Simulation summary

At the PBEsol level, ZnBr3 (C2) shows a bulk modulus of 6 GPa.

When unstrained Fe3Al (Fm-3m) is measured, the ordered moment is 2.14 μB (for Fe, Fe I site). According to SCAN+rVV10, D03 Fe3Al ((111)-plane biaxial strain: -2%) has a density of states within about 0.2 eV of the Fermi level of 0.933 states/eV per atom, a mean Fermi velocity of 2.926 10⁵ m/s, a spin polarisation near the Fermi level of -60.83 % and a largest spin moment on one atom of 2.458 μB.

At the PBEsol level, LaTlSeTe (P-6m2) shows a calculated band gap of 1.16 eV.

According to PBEsol, ordered Cd0.2Zn0.8S0.6Se0.4 (I-4m2) has a formation energy of -0.71 eV per atom.

According to HSE06+D3, Y2H2BrI3 (P-6m2) (ordered P3m1 structure with 15% unlike-atom pairs) has a calculated band gap of 3.78 eV.

According to r2SCAN, BaLaFeHfO6 (I-4) (remark: not the ground state) has a largest spin moment on one atom of 4.126 μB and a median energy of the optical transitions of 7.917 eV.

At the LDA level, Sc2CoSnGe (C2/m) (remark: doubtful: it includes the strain energy of another functional's geometry) shows a formation energy of -0.71 eV per atom.

According to PBEsol, Mg2TaN3 (C2/c) (-1.5% uniaxial strain along [010]) has a hole mass (harmonic mean over directions) of 0.589 m_e, an energy relative to the unstrained cell of 0.886 meV/atom and a uniaxial stress, positive in tension of -1.440 GPa.

At the r2SCAN level, SrPbCu2As2 (P-3m1) shows a formation energy of -0.50 eV per atom.

According to rVV10, C9H14Cl6N2O4 (P21) has a formation energy of -0.46 eV per atom.

According to MS-B86bl, PtPd2Tl (P4/mmm) ((001)-plane biaxial strain: +1.6%) has a calculated band gap of 0.00 eV.

According to r2SCAN, ordered Mg0.5Zn0.5O (Cm) has a shortest distance from Zn to another atom of 1.968 Å.

Experiment gives unstrained MgBi2O6 (trirutile, P42/mnm) a band gap of 1.61 eV. According to rMS-RPBEl, trirutile-type MgBi2O6 ((001)-plane biaxial strain: +2%) has a calculated band gap of 0.00 eV.

At the r2SCAN level, W2Ru3Ni (Cm) ((100)-plane biaxial strain: +1.2%) shows a lattice constant a of 8.904 Å, a lattice constant b of 2.754 Å, a lattice constant c of 7.648 Å, a density of 14.29 g/cm³, a mean distance to the nearest neighbour of 2.619 Å and a shortest distance from Ni to its first shell of neighbours of 2.622 Å.

At the r2SCAN level, In2NP (Cm) shows a lattice constant a of 19.96 Å, a lattice constant b of 3.845 Å, a lattice constant c of 6.313 Å, a density of 5.647 g/cm³, a mean distance to the nearest neighbour of 2.268 Å and a β of the conventional cell of 90.03 °.

At the r2SCAN level, Ca2ZrTiO6 (P4/mmm) shows a median energy of the optical transitions of 7.201 eV.

At the evGW0@r2SCAN level, AsS (C2/c) (at p = 4.5 GPa) shows a calculated smallest direct gap of 1.753 eV.

At the MACE-MPA-0 (machine-learned potential) level, PdIn (C2/m) shows a bulk modulus of 94 GPa.

At the r2SCAN level, As2SnTeSe4 (P1) shows a volume of 33.6 Å³ per atom.

According to HSE06, Ba4Si3O10 (I4/mmm) has a calculated band gap of 3.97 eV.

At the HSE06 level, CaLa2RhO6 (R-3) (under biaxial strain of -2.25% in the (0001) plane, other dimensions fixed) shows a net magnetic moment of 0.10 μB per atom.

According to HSE06, NaZnSeH (R-3m) has a lattice constant a of 3.976 Å, a lattice constant c of 32.75 Å, a density of 3.741 g/cm³ and a mean distance to the nearest neighbour of 2.124 Å.

According to r2SCAN, Mn2FeIr2CoAl2 (P-4m2) (remark: doubtful) has a formation energy of -0.50 eV per atom.

At the HSE06 level, HfWVTe6 (P3m1) shows a net magnetic moment of 0.14 μB per atom.